Simulation summary

| Compound | Case | Theory | Remark | Result |
|---|---|---|---|---|
| polar orthorhombic (Pca21) ZrO2 with Sr on 3.12% of the cation sites, compensating vacancies on 1.56% of the O sites and uncompensated vacancies on 3.12% of the O sites | stress-free, one quasi-random Zr31SrO61 cell, uniform polarization reversal with oxygen crossing the cation planes, through Pbcm | HSE06 on r²SCAN+rVV10 geometries | not checked against measurements | polarization reversal barrier 159.4 meV per formula unit |
| wurtzite ZnO in which Na replaces 8.33% of the cations and 4.17% of the O sites are left vacant for charge compensation | stress-free, one quasi-random Zn44Na4O46 cell, lowest unconstrained path found for polarization reversal in 48 formula units | r²SCAN | not checked against measurements | polarization reversal barrier 45.6 meV per formula unit |
| polar orthorhombic (Pca21) HfO2 with Sc on 12.5% of the cation sites and compensating vacancies on 3.12% of the O sites | (001) film at 0% biaxial strain, one quasi-random Hf28Sc4O62 cell, uniform polarization reversal through the tetragonal structure | HSE06 on r²SCAN+rVV10 geometries | not checked against measurements; the tetragonal structure is distorted | polarization reversal barrier 56.8 meV per formula unit |
| Pca2₁ Hf₀.₅Zr₀.₅O₂ | (011) film at -2% biaxial strain, one quasi-random Hf16Zr16O64 cell, uniform polarization reversal with the polar and spacer layers swapping roles | r²SCAN | not checked against measurements | polarization reversal barrier 52.3 meV per formula unit; spontaneous polarisation along c, taken as half the switched charge 56.0 μC cm⁻² |
| wurtzite GaN co-doped with Be (4.17% of cation sites) and Zr (4.17% of cation sites) | stress-free, one quasi-random Ga44Be2Zr2N48 cell, lowest unconstrained path found for polarization reversal in 48 formula units | HSE06 on r²SCAN+rVV10 geometries | not checked against measurements | polarization reversal barrier 103.8 meV per formula unit |
| wurtzite AlN co-doped with Ca (8.33% of cation sites) and Zr (8.33% of cation sites) | (0001) film at 0% biaxial strain, one quasi-random Al40Ca4Zr4N48 cell, uniform polarization reversal through the layered hexagonal structure | r²SCAN+rVV10 | not checked against measurements | polarization reversal barrier 362.6 meV per formula unit; ΔE between final and initial polarization states, E_final − E_initial, with dopants kept on their original sites 15.1 meV per formula unit; spontaneous polarisation along c, taken as half the switched charge 122.1 μC cm⁻² |
| wurtzite GaN co-doped with Sr (25% of cation sites) and Zr (25% of cation sites) | stress-free, one quasi-random Ga24Sr12Zr12N48 cell, lowest unconstrained path found for polarization reversal in 48 formula units | LDA | not checked against measurements | polarization reversal barrier 26.9 meV per formula unit |
| wurtzite AlN co-doped with Ga (12.5% of cation sites) and Gd (12.5% of cation sites) | stress-free, one quasi-random Al36Ga6Gd6N48 cell, lowest unconstrained path found for polarization reversal in 48 formula units | LDA | not checked against measurements | polarization reversal barrier 73.3 meV per formula unit |
| polar orthorhombic (Pca21) Hf₀.₅Zr₀.₅O₂ with Y on 12.5% of the cation sites and compensating vacancies on 3.12% of the O sites | (001) film at 0% biaxial strain, one quasi-random Hf14Zr14Y4O62 cell, uniform polarization reversal with oxygen crossing the cation planes, through Pbcm | HSE06 on r²SCAN+rVV10 geometries | not checked against measurements | polarization reversal barrier 192.5 meV per formula unit |
| polar orthorhombic (Pca21) Hf0.75Zr0.25O2 with Ge on 3.12% of the cation sites | stress-free, one quasi-random Hf23Zr8GeO64 cell, uniform polarization reversal with the polar and spacer layers swapping roles | HSE06 on r²SCAN+rVV10 geometries | not checked against measurements; may be too low, as this method's own top may lie elsewhere; another path to the same state is lower | polarization reversal barrier 29.8 meV per formula unit |
| polar orthorhombic (Pca21) HfO₂ with La on 6.25% of the cation sites and compensating vacancies on 1.56% of the O sites | (111) film at +3% biaxial strain, one quasi-random Hf30La2O63 cell, uniform polarization reversal through the tetragonal structure | LDA | not checked against measurements; probably an upper bound; the tetragonal structure is no minimum here, so the path may pass by others | polarization reversal barrier 42.7 meV per formula unit |
| Si-substituted Pca2₁ Hf₀.₇₅Zr₀.₂₅O₂, 6.25% of cation sites | stress-free, one quasi-random Hf23Zr7Si2O64 cell, uniform polarization reversal through the tetragonal structure | r²SCAN+rVV10 | not checked against measurements; the path passes a structure below both polar states; the tetragonal structure is distorted | polarization reversal barrier 17.9 meV per formula unit |
| Ca- and Mo-codoped o-HfO₂ (Pca2₁), Ca at 3.12% and Mo at 3.12% of the cation sublattice | stress-free, one quasi-random Hf30CaMoO64 cell, lowest unconstrained path found for polarization reversal in 32 formula units | r²SCAN+rVV10 | not checked against measurements | polarization reversal barrier 46.5 meV per formula unit |
| wurtzite ZnO with Li on 8.33% of the cation sites and B on 8.33% of the cation sites | stress-free, one quasi-random Zn40Li4B4O48 cell, uniform polarization reversal through the layered hexagonal structure | r²SCAN+rVV10 | not checked against measurements | polarization reversal barrier 150.0 meV per formula unit; ΔE between final and initial polarization states, E_final − E_initial, with dopants kept on their original sites -3.7 meV per formula unit; spontaneous polarisation along c, taken as half the switched charge 89.3 μC cm⁻² |
| wurtzite Al₀.₇₅Sc₀.₂₅N with 2.08% Be on the cation sublattice and 2.08% O on the anion sublattice | stress-free, one quasi-random Al35Sc12BeN47O cell, lowest unconstrained path found for polarization reversal in 48 formula units | HSE06 on r²SCAN+rVV10 geometries | not checked against measurements | polarization reversal barrier 63.5 meV per formula unit |
| polar orthorhombic (Pca21) HfO₂ with Ca on 6.25% of the cation sites and compensating vacancies on 3.12% of the O sites | (111) film at -2% biaxial strain, one quasi-random Hf30Ca2O62 cell, uniform polarization reversal through the tetragonal structure | r²SCAN+rVV10 | not checked against measurements; the tetragonal structure is distorted | polarization reversal barrier 57.8 meV per formula unit; ΔE between final and initial polarization states, E_final − E_initial, with dopants kept on their original sites 50.5 meV per formula unit; spontaneous polarisation along c, taken as half the switched charge 47.5 μC cm⁻²; Ps along the film normal 28.2 μC cm⁻² |